First-principles data

ordered ZnGa2.5Al0.5 [No. 6] by r²SCAN+rVV10 => cell volume per atom 18.3 Å³/atom
Li2BiInTe4 [No. 121] by r²SCAN+rVV10 => cell volume per atom 31.3 Å³/atom